Calculated properties

## PtFeCo6 in Cmmm, No. 65
AM05 results
calculated VBM–CBM gap: 0.00 eV

## CrTe5 in Cmmm, No. 65
LDA results
remark: doubtful: it includes the strain energy of another functional's geometry
E_form: 0.07 eV per atom

## FeIrAs in P-62m, No. 189, with the lattice vectors of FeCoAs
GGA-PBEsol results
magnetic moment: 0.69 μB/atom

## Ag2HgSiSe2Te2 in Fmm2, No. 42
PET-MAD-S 1.6 (machine-learned potential) results
mean atomic volume: 28.8 Å^3/atom

## CdHgZn6Te8 in Cm, +3% uniaxial strain along [010], other dimensions held
GGA-PBEsol results
me*: 0.06 m₀

## vanadium monoselenide (VSe) in P6_3/mmc, No. 194, (10-10)-plane biaxial strain: -1.2%
LDA results
remark: not the ground state
magnetic moment: 1.27 μB/atom

## SrCuCd2F8 in Cmmm, No. 65
vdW-DF2 results
magnetic moment: 0.08 μB/atom

## famatinite-type Cu3AsSe4, +1.8% [100]/[001] shear strain
GGA-PBEsol results
density of states N(E) averaged over approximately EF ± 0.2 eV: 0.334 states/eV per atom
strain energy: 0.716 meV per atom
stress in shear: 0.589 GPa

## AlInSe2 in R3m
RPA@r2SCAN results
E_form: -0.79 eV per atom

## Pb5Sn2Se7 in Immm, No. 71, Immm chemical order, 48% hetero-pairs
SOGGA11 results
E_form: -0.48 eV per atom

## chromium titanium aluminum carbide (TiCr2AlC2) in P6_3/mmc, No. 194
r²SCAN results
density of states N(E) averaged over approximately EF ± 0.4 eV: 0.509 states/eV per atom
degree of spin polarisation around EF: 31.29 %
maximum local spin moment: 1.571 μB

## CeNiMg3Al in Cmcm, No. 63
MS1 results
magnetic moment: 0.20 μB/atom